With r2SCAN+rVV10//rev-vdW-DF2, we obtain for the bond-breaking step RhCl3* → RhCl2* + chlorine adatom on rhodium (111) with a preadsorbed CH3 density of 7.0 nm⁻² (1.01 nm² cell) (remark: the same calculation in rev-vdW-DF2 missed its lab check on clean surfaces' barriers; the saddle has no imaginary mode on a rigid slab; the slab's lower magnetic state isn't used) an Ea from the adsorbed reactant of 0.66 eV and a transition-state energy referenced to the vapor-phase reactant of -3.20 eV.
With optB88-vdW//rev-vdW-DF2, we obtain for the reaction Ru(C2H5)Cp(CO)2* → RuCp(CO)2* + C2H5* on Ru(10-15) precovered with 8.9 CO per nm² (A = 1.69 nm²) (remark: the same calculation in rev-vdW-DF2 missed its lab check on clean surfaces' barriers; the barrier may be far too high, as the path may not begin at the reactant's lowest pose) an Ea from the adsorbed reactant of 0.87 eV.